Calculated properties

When RbTl2In3Br6 (rubidium thallium indium bromide) (C2/m, monoclinic) is calculated with r²SCAN+rVV10, the Rb 4p PDOS per atom integrated over occupied states is 6.0, the mean energy of the filled rubidium 4p states measured from the valence band edge is -10.49 eV, the Tl 6s PDOS per atom integrated over occupied states is 1.9, the mean energy of the filled thallium 6s states measured from the valence band edge is -4.34 eV, the Tl 6p PDOS per atom integrated over occupied states is 0.8 and the In 5s PDOS per atom integrated over occupied states is 1.9. We ran r²SCAN+rVV10 on AsOF (Pna2_1, orthorhombic) and found that its As 4s PDOS per atom integrated over occupied states is 1.5, its mean energy of the filled arsenic 4s states measured from the valence band edge is -6.75 eV, its As 4p PDOS per atom integrated over occupied states is 1.6, its mean energy of the filled arsenic 4p states measured from the valence band edge is -3.77 eV, its O 2p PDOS per atom integrated over occupied states is 4.9 and its mean energy of the filled oxygen 2p states measured from the valence band edge is -3.15 eV. We ran r2SCAN on Y3Zn4Ga4 intermetallic (Immm, orthorhombic) and found that its Y 4d PDOS per atom integrated over occupied states is 2.2, its occupied Y 4d band center relative to the Fermi level is -2.09 eV, its Zn 3d PDOS per atom integrated over occupied states is 9.9, its occupied Zn 3d band center relative to the Fermi level is -7.53 eV, its Ga 4s PDOS per atom integrated over occupied states is 1.3 and its occupied Ga 4s band center relative to the Fermi level is -6.82 eV. We ran r²SCAN+rVV10 on VRb3Te2Se2 (Fmm2, orthorhombic) and found that its Rb 4p PDOS per atom integrated over occupied states is 6.0, its mean energy of the filled rubidium 4p states measured from the valence band edge is -10.78 eV, its V 3d PDOS per atom integrated over occupied states is 3.7, its mean energy of the filled vanadium 3d states measured from the valence band edge is -1.87 eV, its Te 5s PDOS per atom integrated over occupied states is 1.8 and its mean energy of the filled tellurium 5s states measured from the valence band edge is -9.68 eV. We ran r2SCAN on Ba2(C3O3N3)(OCN) (P-1) and found that its Ba 5p PDOS per atom integrated over occupied states is 6.0, its mean energy of the filled barium 5p states measured from the valence band edge is -10.63 eV, its C 2p PDOS per atom integrated over occupied states is 1.8, its mean energy of the filled carbon 2p states measured from the valence band edge is -5.53 eV, its O 2p PDOS per atom integrated over occupied states is 4.9 and its mean energy of the filled oxygen 2p states measured from the valence band edge is -3.08 eV. We ran r2SCAN on Cu4AgAu7 intermetallic (P-1, triclinic) and found that its Cu 3d PDOS per atom integrated over occupied states is 9.8, its occupied Cu 3d band center relative to the Fermi level is -2.40 eV, its Ag 4d PDOS per atom integrated over occupied states is 9.9, its occupied Ag 4d band center relative to the Fermi level is -4.81 eV, its Au 5d PDOS per atom integrated over occupied states is 9.8 and its occupied Au 5d band center relative to the Fermi level is -4.60 eV. We ran r2SCAN on AgAu7In2Sn2 intermetallic (I4/mmm, tetragonal) and found that its In 5p PDOS per atom integrated over occupied states is 1.9, its occupied In 5p band center relative to the Fermi level is -3.21 eV, its Sn 5s PDOS per atom integrated over occupied states is 1.7, its occupied Sn 5s band center relative to the Fermi level is -6.95 eV, its Sn 5p PDOS per atom integrated over occupied states is 2.5 and its occupied Sn 5p band center relative to the Fermi level is -3.35 eV. When Ni6In2N (nickel indium nitride) (P4/mmm, tetragonal) is calculated with r2SCAN, the N 2p PDOS per atom integrated over occupied states is 4.3 and the occupied N 2p band center relative to the Fermi level is -6.75 eV.